Calculated properties

Crystal; Space group; Method; Remark; Result
tetragonal intermetallic CoPd2Al3; P4/mmm, no. 123; PET-OMat-S (machine-learned potential); -; "arithmetic mean of the Voigt and Reuss shear moduli 55.83 GPa; VRH-averaged elastic modulus E 149.3 GPa; C11 195.4 GPa; C12 122.7 GPa; C13 138.4 GPa; C33 188.6 GPa"
tetragonal Zn2STe; I-42d, no. 122; DFT (PBEsol); -; "arithmetic mean of the Voigt and Reuss shear moduli 28.74 GPa; VRH-averaged elastic modulus E 74.80 GPa; C11 87.04 GPa; C12 49.67 GPa; C13 51.08 GPa; C33 86.29 GPa"
orthorhombic Pb4SeTe3; Cmmm, no. 65; GFN1-xTB (tight binding); -; "arithmetic mean of the Voigt and Reuss shear moduli 48.84 GPa; VRH-averaged elastic modulus E 125.3 GPa; Poisson's ratio from the Hill-averaged bulk and shear moduli 0.283; polycrystalline P-wave velocity 4.185 km/s; polycrystalline shear wave velocity 2.303 km/s; elastic Debye temperature θD 248.5 K"
orthorhombic intermetallic Ti6WIr5; Cmmm, no. 65; PET-OMat-S (machine-learned potential); -; "arithmetic mean of the Voigt and Reuss shear moduli 59.77 GPa; VRH-averaged elastic modulus E 164.0 GPa; Poisson's ratio from the Hill-averaged bulk and shear moduli 0.371; polycrystalline P-wave velocity 4.730 km/s; polycrystalline shear wave velocity 2.138 km/s; elastic Debye temperature θD 290.1 K"
monoclinic Sn4PtS9Se; Cm, no. 8; MACE-MPA-0+D3(BJ) (machine-learned potential); -; "arithmetic mean of the Voigt and Reuss shear moduli 25.70 GPa; VRH-averaged elastic modulus E 64.85 GPa; Poisson's ratio from the Hill-averaged bulk and shear moduli 0.262"
Ca2PdPt5Al4; Cmmm; r2SCAN meta-GGA; -; "arithmetic mean of the Voigt and Reuss shear moduli 73.76 GPa; VRH-averaged elastic modulus E 188.5 GPa; mixing enthalpy with respect to P6/mmm CaPt3Al2 and P6/mmm CaPd3Al2 -4.854 meV/atom; Poisson's ratio from the Hill-averaged bulk and shear moduli 0.278; polycrystalline P-wave velocity 4.905 km/s; polycrystalline shear wave velocity 2.721 km/s"
PdAgZnIn; F-43m; PET-OMat-S (machine-learned potential); -; "arithmetic mean of the Voigt and Reuss shear moduli 15.70 GPa; VRH-averaged elastic modulus E 44.72 GPa; C11 103.6 GPa; C12 95.95 GPa; C44 36.01 GPa; Poisson's ratio from the Hill-averaged bulk and shear moduli 0.424"
CuGaSeTe; I212121; PET-OMat-S (machine-learned potential); -; "arithmetic mean of the Voigt and Reuss shear moduli 24.66 GPa; VRH-averaged elastic modulus E 63.92 GPa; Poisson's ratio from the Hill-averaged bulk and shear moduli 0.296; polycrystalline P-wave velocity 3.913 km/s; polycrystalline shear wave velocity 2.106 km/s; elastic Debye temperature θD 238.2 K"
V6Cu3Ag; Amm2; PET-OMat-S (machine-learned potential); -; "arithmetic mean of the Voigt and Reuss shear moduli 50.25 GPa; VRH-averaged elastic modulus E 136.3 GPa; ω_max(Γ) of the simulation cell 298.1 cm⁻¹; mixing enthalpy with respect to I4/mmm V3Cu2 and I4/mmm V3Ag2 26.77 meV/atom; Poisson's ratio from the Hill-averaged bulk and shear moduli 0.356; polycrystalline P-wave velocity 5.488 km/s"
Be2SbN3; Cmc21; DFT (PBEsol); -; "arithmetic mean of the Voigt and Reuss shear moduli 118.1 GPa; VRH-averaged elastic modulus E 288.1 GPa; Poisson's ratio from the Hill-averaged bulk and shear moduli 0.220; polycrystalline P-wave velocity 7.939 km/s; polycrystalline shear wave velocity 4.756 km/s; elastic Debye temperature θD 736.1 K"
tetragonal intermetallic Mo4Cr5; I4/mmm, no. 139; SevenNet-0 (machine-learned potential); -; "arithmetic mean of the Voigt and Reuss shear moduli 25.65 GPa; VRH-averaged elastic modulus E 74.28 GPa; C11 300.3 GPa; C12 203.4 GPa; C13 207.3 GPa; C33 295.3 GPa"
tetragonal BaRhPdSb2 (barium rhodium palladium antimonide); P4/nmm, no. 129; PET-MAD-S 1.6 (machine-learned potential); -; "arithmetic mean of the Voigt and Reuss shear moduli 30.12 GPa; VRH-averaged elastic modulus E 80.75 GPa; C11 137.1 GPa; C12 45.34 GPa; C13 66.65 GPa; C33 128.5 GPa"
tetragonal intermetallic Zr2Zn3; P4/mbm, no. 127; MACE-MPA-0 (machine-learned potential); doubtful: the cell is unstable against strain in DFT; "arithmetic mean of the Voigt and Reuss shear moduli 42.86 GPa; VRH-averaged elastic modulus E 111.6 GPa; C11 122.4 GPa; C12 72.20 GPa; C13 78.04 GPa; C33 146.4 GPa"
Gd3ScCu16Ga4; P-43m; PET-OMat-S (machine-learned potential); -; "arithmetic mean of the Voigt and Reuss shear moduli 39.27 GPa; VRH-averaged elastic modulus E 104.5 GPa; ω_max(Γ) of the simulation cell 292.2 cm⁻¹; Poisson's ratio from the Hill-averaged bulk and shear moduli 0.330; polycrystalline P-wave velocity 4.286 km/s; polycrystalline shear wave velocity 2.158 km/s"
hexagonal intermetallic Sc2Zn3Al; P63/mmc, no. 194; MACE-MPA-0 (machine-learned potential); -; "arithmetic mean of the Voigt and Reuss shear moduli 46.57 GPa; VRH-averaged elastic modulus E 116.2 GPa; C11 146.6 GPa; C12 41.66 GPa; C13 48.12 GPa; C33 124.1 GPa"
orthorhombic intermetallic VPd5; Cmmm, no. 65; PET-OMat-S (machine-learned potential); -; "arithmetic mean of the Voigt and Reuss shear moduli 71.89 GPa; VRH-averaged elastic modulus E 189.4 GPa; Poisson's ratio from the Hill-averaged bulk and shear moduli 0.318; polycrystalline P-wave velocity 4.979 km/s; polycrystalline shear wave velocity 2.574 km/s; elastic Debye temperature θD 348.9 K"